First-principles data

[r2SCAN meta-GGA] tetragonal MnCo5Ga4 (P4/mmm, tetragonal): E_form = -0.20 eV atom⁻¹
[HSE06 hybrid DFT] Hf2Si (I4/mcm): bulk modulus K at the HSE06 level = 149 GPa, shear modulus (HSE06) = 111 GPa, elastic modulus E at the HSE06 level = 267 GPa
[r2SCAN meta-GGA] Th3B2C3 (P2/m): E_form = -0.54 eV atom⁻¹
[r2SCAN meta-GGA] orthorhombic BaNiGe2 (Cmcm, orthorhombic): volumetric mass density = 6.51 g/cm3, energy above the lowest-energy combination of other phases = 98 meV atom⁻¹, atomization energy per atom = 4.08 eV atom⁻¹, density of states at the Fermi level = 0.64 per eV per atom
[r2SCAN+U] monoclinic BaCrF7 (P21/c, monoclinic): E_form = -2.96 eV atom⁻¹
[r2SCAN meta-GGA] MgCoZn (Imma): V/N = 14.4 Å3/atom
[r2SCAN meta-GGA] orthorhombic ThOs2B2 (Fddd, orthorhombic): volumetric mass density = 13.89 g/cm3, energy above the lowest-energy combination of other phases = -93 meV atom⁻¹, atomization energy per atom = 7.49 eV atom⁻¹, density of states at the Fermi level = 0.27 per eV per atom
[r2SCAN meta-GGA] tetragonal Fe4CoGa(110) surface (P4/mmm, tetragonal): electron work function = 4.81 eV